## Mg2CdO3 [P-3m1, No. 164], at 2 GPa
AM05 results
calculated band gap: 2.04 eV

## VAu [P4/nmm], on the lattice of TiAu
DFT (PBEsol) results
remark: doubtful
mean Fermi velocity: 2.311 10⁵ m/s

## Ti6Ni4InGa [I4/mmm, No. 139]
PET-OMat-S (machine-learned potential) results
transverse speed of sound in a polycrystal: 2.408 km/s
elastic Debye temperature: 327.7 K

## TaMo3Au2 [Amm2, No. 38]
EAM (force field) results
remark: doubtful: it relaxed to a cell whose proportions differ from the given one's by over 8%
bulk modulus: 185 GPa

## HfTaF6 [Fm-3m]
DFT (r2SCAN) results
remark: doubtful: a missing or small moment may come from starting with too little spin, or none
volume: 17.6 Å³/atom

## CdInGaSe2Te2 [C2], +2.4% uniaxial strain along [001]
r²SCAN+SOC results
volume: 31.7 Å³/atom

## MgZr3 [Pmm2]
hybrid DFT (HSE06) results
calculated band gap: 0.00 eV

## SrSnTeO6 [P312, No. 149]
PBE0-1/3 results
calculated band gap: 6.42 eV

## Ag2InAlS2Se2 [C2, No. 5]
MVS results
calculated band gap: 1.96 eV

## CdBe7S5Se3 [P3m1, No. 156], +1% biaxial strain parallel to (0001)
DD-r²SCANH results
calculated smallest direct gap: 3.678 eV

## Pb5SSe3Te [I4mm, No. 107], uniaxial strain ε = -0.75% along [001]
DFT (PBEsol) results
energy relative to the unstrained cell: 0.381 meV/atom
uniaxial stress, positive in tension: -0.608 GPa

## zirconium monotelluride [P-6m2, No. 187]
OFR2 results
density of states within about 0.2 eV of the Fermi level: 0.153 states/eV per atom
mean Fermi velocity: 2.764 10⁵ m/s